DFT results

With DFT-r2SCAN, we obtain for the (210) surface plane of Al3Zn (Pm-3m) a work function Φ of 4.28 eV. Calculations on Fe2VSe3 (P21/m) with DFT-HSE06 yield a computed band gap of 0.55 eV.